DFT results

* monoclinic hafnium dioxide [P2$_1$/c], In incorporated on the Hf sublattice complexed with Ta incorporated on the Hf sublattice (In$_\text{Hf}$–Ta$_\text{Hf}$), charge -1, spin 1/2, about C1 symmetry, nucleus: O with 3 Hf at 2.12 to 2.27 Å and 1 Ta at 2.18 Å, 2.18 Å from the atom with the most spin: HSE smallest-magnitude principal value of the ¹⁷O hyperfine tensor 3.52 MHz, ¹⁷O principal hyperfine coupling constant (middle by magnitude) 5.05 MHz, ¹⁷O principal hyperfine coupling constant (largest in magnitude) -5.73 MHz, core-polarisation term of the isotropic ¹⁷O HFCC 1.21 MHz
* sapphire (aluminium oxide), Tc incorporated on the Al sublattice (Tc$_\text{Al}$), charge +3, spin 1/2, about C1 symmetry, nucleus: O with 3 Al at 1.92 to 2.10 Å and 1 Tc at 1.97 Å, 1.97 Å from the atom with the most spin: HSE smallest-magnitude principal value of the ¹⁷O hyperfine tensor 2.88 MHz, ¹⁷O principal hyperfine coupling constant (middle by magnitude) 4.31 MHz, ¹⁷O principal hyperfine coupling constant (largest in magnitude) -22.1 MHz, core-polarisation term of the isotropic ¹⁷O HFCC 5.62 MHz